Calculated properties

A neutral Ir-on-Sc antisite defect (14-fold site) in ZnIr$_{2}$Sc$_{3}$ in P4/mmm (24-atom cell) was studied in GGA-PBEsol, where its density of states within about 0.4 eV of the Fermi energy equals 0.471 states/eV per atom. The (10-10) face of Ga$_{3}$PdSc$_{2}$ in P6$_{3}$/mmc (9.1 Å film) was studied in GGA-PBEsol, where its density of states within about 0.2 eV of the Fermi energy equals 0.819 states/eV per atom. Within GGA-PBEsol, rock-salt calcium selenide in Fm-3m is found to have a volume per atom of 25.4 Å³ per atom. Ge incorporated on the Ga sublattice in ordered In$_{0.75}$Ga$_{0.25}$As in Amm2 (1 in 4) was studied in r2SCAN+D3(BJ)-ATM (remark: doubtful), where its substitutional energy equals 1.33 eV. Within rVV10, W$_{3}$TaSe$_{6}$Te$_{2}$ in Pmm2 is found to have an a-axis lattice constant of 3.451 Å, a lattice parameter b of 13.43 Å and a lattice constant c of 5.981 Å. The (10-10) face of CdPbSe$_{2}$ in P6$_{3}$mc (11.0 Å film) was studied in rev-vdW-DF2 (remark: doubtful: it includes the strain energy of another functional's geometry), where its surface formation energy equals 0.27 J m-2. Within PBEsol+DMFT, Te incorporated on the Ni sublattice in CdI2-type nickel dioxide (1 in 9) is found to have a largest long-lived d-shell local moment in the paramagnetic state of 0.299 μB and an instantaneous d-shell moment (maximum over sites) of 1.240 μB. The neutral Se vacancy (next to 1 Cd and 3 Mg) in Cd$_{5}$Mg$_{2}$Se$_{2}$Te$_{5}$ in Cm (42-atom cell, from the pure elements) was studied in PET-MAD-S 1.6 (machine-learned potential), where its ΔE$_{f}$ equals 3.99 eV.